baddeleyite-type HfO<sub>2</sub>, F<sub>O</sub>–F<sub>O</sub> center, lowest-energy structure taken separately for each charge; DD-r2SCAN (remark: not checked against measurements); charge-state transition level (0/−) referenced to the VBM: 6.00 eV; linear pressure coefficient of ε(0/-1) − E<sub>VBM</sub>: 16 meV/GPa; pressure dependence of the (0/-1) level depth below E<sub>C</sub>, d(E<sub>C</sub> − E<sub>T</sub>)/dP: -8 meV/GPa
hexagonal La<sub>2</sub>O<sub>3</sub>, V<sub>O</sub>, O sublattice position coordinated by 6 La atoms, mean separation 2.73 Å, total spin magnetization 1 μB (charge state +1), 0 μB (charge state 0); HISS (remark: this method missed its lab check); charge-state transition level (+/0) referenced to the VBM: 4.69 eV; charge-state transition level (+/0) under the CBM: 1.20 eV
diamond-cubic Ge (Fd-3m), V<sub>Ge</sub>–F<sub>i</sub> center, M<sub>tot</sub> = 1 μ_B at q = 0, M<sub>tot</sub> = 2 μ_B at q = -1; HISS (remark: the spin is unsure; this method missed its lab check); charge-state transition level (0/−) referenced to the VBM: 0.44 eV; charge-state transition level (0/−) under the CBM: 0.62 eV
WO<sub>3</sub> (P2<sub>1</sub>/c), Sn<sub>W</sub>; r2SCAN with HSE06 band edges (remark: the host's gap is unsure; the carriers probably lie mostly on the host's atoms); charge-state transition level (2+/+) referenced to the VBM: 1.01 eV; charge-state transition level (2+/+) under the CBM: 2.10 eV